Computed values

crystal  symmetry  theory  density [g/cm³]  mean distance to the nearest neighbour [Å]  lattice constant a [Å]  lattice constant b [Å]  lattice constant c [Å]  β of the conventional cell [°]
Tl3Al2GaSe5Te  Cm  r2SCAN+D3(BJ)  6.068  2.503  20.36  3.956  9.597  116.9